First-principles data

Crystal; System; Method; Remark; Result
V_O + SH complex near the a-HfO2/a-In2O3 interface; depth in a-In2O3 = 0.6 Å, relative to interface 1; HSE06 hybrid DFT; "one site in one model; the passivant doesn't stay bonded at the defect; this method missed its lab check"; A_iso(33S) of the atom with the highest spin population, q = +2 29.6 MHz
V_O with added S near the a-Al2O3/a-InGaZnO4 interface; depth in a-Al2O3 = 5.1 Å, relative to interface 1; HSE06 hybrid DFT; "one site in one model; this method missed its lab check"; A_iso(33S) of the atom with the highest spin population, q = +1 105.4 MHz
defect complex of an oxygen vacancy and an added sulfur atom near the a-SiO2/a-InGaZnO4 heterointerface (model 2); depth in a-InGaZnO4 = 2.3 Å, relative to interface 1; HSE06 hybrid DFT; "one site in one model; this method missed its lab check"; A_iso(33S) of the atom with the highest spin population, q = +1 74.0 MHz
Si dangling bond (backed by three C) with added SH near the interface of SiO2 on the polar faces of 4H-SiC; 0.8 Å from the SiO2/4H-SiC(0001) Si-face interface (interface 1), on the 4H-SiC side; HSE06 hybrid DFT; "one site in one model; this method missed its lab check"; A_iso(33S) of the atom with the highest spin population, q = +1 46.8 MHz
V_O with added S near the a-HfO2/a-InGaZn4O7 interface; depth in a-HfO2 = 0.2 Å, relative to interface 1; HSE06 hybrid DFT; "one site in one model; this method missed its lab check"; A_iso(33S) of the atom with the highest spin population, q = +1 17.4 MHz